DFT (r2SCAN) run on Cu1 Na1 Se1 (Pnma, No. 62) finished: electronic permittivity by r2SCAN = 4.75
hybrid DFT (HSE06) run on Ag1 Bi5 Nb4 O18 (Pmc21, No. 26) finished: calculated band gap = 2.67 eV
r2SCAN+D4 run on Au1 Cu2 Te3 (Cmcm, No. 63) finished: formation energy = 0.01 eV per atom
DFT (r2SCAN) run on Hf1 La2 N3 (P-3m1, No. 164) finished: density = 8.83 g/cm³, energy above competing phases = 61 meV/atom, cohesive energy = 6.40 eV/atom, states at Fermi level = 0.21 per eV per atom
DFT (r2SCAN) run on N3 Pt1 W2 (P-6m2, No. 187) finished: density = 15.19 g/cm³, energy above competing phases = 41 meV/atom, cohesive energy = 6.43 eV/atom, states at Fermi level = 0.25 per eV per atom
DFT (r2SCAN) run on Er1 Pd1 Sb1 (P63mc, No. 186) finished: density = 9.95 g/cm³, energy above competing phases = 72 meV/atom, states at Fermi level = 0.08 per eV per atom
hybrid DFT (HSE06) run on AcScS3 (Pnma) finished: calculated least direct gap = 2.82 eV
r2SCAN+rVV10 run on 2H-NbS2 finished: density = 4.45 g/cm³, energy above competing phases = -2 meV/atom [measured: density 4.41 g/cm³ (hexagonal)]
hybrid DFT (HSE06) run on Ba1 Ce1 K1 O6 Ta1 (F-43m, No. 216) finished: calculated band gap = 3.88 eV
DFT (r2SCAN) run on Co5 Eu1 (Pnma, No. 62) finished: net magnetic moment = 0.27 μB per atom
DFT (r2SCAN) run on Li2 N2 Zr1 (P-3m1, No. 164), (0001) facet finished: surface energy = 0.54 J/m²
DFT (r2SCAN) run on C1 Nb1 Ta1 (P21/m, No. 11) finished: net magnetic moment = 0.00 μB per atom
r2SCAN+rVV10, with faces that a learned potential relaxed and DFT didn't run on Ba1 La1 Zn3 (Cmcm, No. 63) finished: formation energy of a 5 nm particle, from slabs that a learned potential relaxed and DFT didn't = -0.112 eV per atom
DFT (r2SCAN) run on BaPtO3 (Pm-3m) finished: volume = 13.5 Å³ per atom
DFT (r2SCAN) run on Be1 Li1 O4 V1 (R3, No. 146), neutral O monovacancy finished: change of the net moment by a vacancy = 2 μB
DFT (PBEsol) run on epsilon-FeSi finished: formation energy = -0.62 eV per atom [measured: formation enthalpy -80.4 kJ/mol, or -0.417 eV/atom (cubic)]